Calculated properties

## Sn5Ge4Si [Cm]
SevenNet-0 (machine-learned potential) results
E_f: 0.06 eV per atom

## monoclinic Ga2STe2 [#12]
rev-vdW-DF2 results
theoretical band gap: 0.73 eV